Calculated properties

formula	symmetry	system	theory	remark	result
C18H10Cl2N2O4	P21/c	P = 6 GPa	optPBE-vdW	without LO-TO splitting	highest zone-center phonon 3216 cm⁻¹
CuSnBi	I4mm	-	HSE06	doubtful	mean Fermi velocity 10.36 10⁵ m/s
Pb2SeS3	Pmc21	-	LDA	-	formation energy -0.41 eV per atom
In6Al2P3As5	R3m	-	r²SCAN	-	electron effective mass 0.06 electron masses
RuCu2O2F4	C2/m	-	r²SCAN	-	hole mass (harmonic mean over directions) 2.282 m_e; median energy of the optical transitions 1.216 eV
Cd4Hf3SnO12	P-1	-	GGA-PBEsol	-	volume 12.3 Å³ per atom
TiMoN2	P4/mmm	-	RPA@PBEsol	doubtful: it includes the strain energy of another functional's geometry	formation energy -0.90 eV per atom
YbBi2O4I	P4/mmm	-	GGA-PBEsol	doubtful: two programs disagree under PBEsol	density of states within about 0.2 eV of the Fermi level 0.447 states/eV per atom